DFT results

*RuOF₄ → *RuOF₃ + *F on C₂H₅*-precovered Ru(0001), 4.9 C₂H₅* nm⁻², A = 1.02 nm² | harmonic transition-state theory on rev-vdW-DF2 (remark: this method missed its lab check on clean surfaces' barriers; the layer has a lower arrangement that the search missed; the layer rearranges into a higher form than its reference, and a lower one may exist; the search may have missed a lower arrangement of the layer; the barrier may be far too high, as the top wasn't joined to the reactant; any barrier to entering the layer is left out; no saddle, as the path falls straight to the products; may be too fast, as any rise to the separated fragments isn't counted) | log₁₀ of the reaction probability per gas-surface collision at 300 °C, without blocking by the layer 0.0